Computed values

threefold-coordinated Si atom bonded to two Si and one O, close to the SiO2/Si(001) interface, 1.3 Å into the Si from interface 1, EF at the Si VBM (p-type limit), against H2 molecules by r2SCAN (remark: one site in one model; not checked against measurements) → formation energy of the charge state +1 defect from the hydrogen-passivated site 1.31 eV, formation energy of the charge state 0 defect from the hydrogen-passivated site 1.32 eV, formation energy of the charge state -1 defect from the hydrogen-passivated site 2.28 eV